According to r²SCAN, the (100) surface of inverse Heusler Mn2RhGa (MnGa-terminated, with MnRh beneath) has a work function of 3.82 eV.
According to r²SCAN, a neutral Co vacancy in Fe7Co in Im-3m (Co-rich) has a defect formation energy of 2.79 eV.
At the r²SCAN level, the (101) surface of monoclinic SrHfV2O8 in C2/m, monoclinic (terminated by 2 O, with 2 O and V beneath) shows a filled surface states above valence top of 0.37 eV and a tensile surface stress averaged over directions of 1.3 N/m.
According to DD-RSH-CAM, the Mn_Zn defect in rhombohedral indium gallium zinc oxide in R3m, rhombohedral has a zero phonon line (hole capture at charge 0) of 2.54 eV, a relaxation energy (hole capture at charge 0) of 1.53 eV, a mean phonon energy (hole capture at charge 0) of 54 meV, a lower bound on the Huang Rhys factor (hole capture at charge 0) of 28.5, a classical barrier to nonradiative capture (hole capture at charge 0) of 0.17 eV and an emission peak if radiative (hole capture at charge 0) of 1.01 eV.
According to r²SCAN with HSE06 band edges, the H_i defect in monoclinic MgTa2Ir3Sb3 in Cc, monoclinic (in the growth regime where the defect forms most readily) has a formation energy with Fermi level in mid gap of 1.60 eV.
At the HSE level, the N_O defect in orthorhombic CaZr2TeO8 in Cmmm, orthorhombic (Wyckoff 4j, x = 0, y = 0.28, z = 0.5) shows a transition level above valence band (+1/0) of 1.01 eV, a transition level below conduction band (+1/0) of 2.93 eV, a transition level above valence band (0/-1) of 2.38 eV and a transition level below conduction band (0/-1) of 1.56 eV.
At the r²SCAN level, the (101) surface of tetragonal TiSn2O6 in P42/mnm, tetragonal (O-terminated, with SnO beneath, from the bulk band edges) shows an ionization potential of 7.33 eV.
At the HSE level, the (20-1) surface of monoclinic Ba2InIrO6 in C2/m, monoclinic (In-terminated, with Ba beneath, from the bulk band edges) shows an ionization potential of 4.61 eV.
At the r²SCAN+rVV10 level, the (10-1) surface of monoclinic C8H16FeN4Na2O4S2 in P21/c, monoclinic (terminated by 2 H (out of 3 H), with CH, half a plane of H6O4N2, S, CN, C2H, 3 H, Na2Fe, H (out of 3 H) and CH beneath, from the bulk band edges) shows an electron affinity of 1.85 eV.
According to r²SCAN, a neutral Ga vacancy in CuAu-ordered Ga2AsP in P-4m2 (Ga-rich) has a defect formation energy of 4.25 eV.
According to r²SCAN, the (201) surface of MgHf2Pt2 in P4/mbm (ending in Pt over Hf) has a surface energy of 1.61 J/m².
At the HSE level, copper diffusing interstitially in bulk 2H-tungsten diselenide (+1 charge state) (remark: this method missed its lab check) shows a migration barrier (within the (0 0 1) plane) of 0.43 eV.
According to HSE, the (130) surface of orthorhombic KY2CuS4 in Cmcm, orthorhombic (terminated by half a plane of Cu, with K beneath, from the bulk band edges) has an electron affinity of 2.94 eV.
According to HSE, a random mixed crystal of Sn0.952Nb0.048Se2 in P-3m1, trigonal has a computed band gap of 0.60 eV.
At the PBE0 level, the Sc_Hf-Y_Hf associate in monoclinic hafnium oxide shows a transition level above valence band (0/-2) of 1.55 eV.
According to DD-RSH-CAM, W on Ga's site in zinc-blende GaAs in F-43m has a zero phonon line (hole capture at charge 0) of 1.02 eV, a relaxation energy (hole capture at charge 0) of 0.11 eV, an emission peak if radiative (hole capture at charge 0) of 0.91 eV and an emission width at 300 K (hole capture at charge 0) of 0.18 eV.